{"formula": "GeSi5", "sg": "Imm2, #44", "xc": "PET-OMat-S (machine-learned potential)", "B0 [GPa]": 83}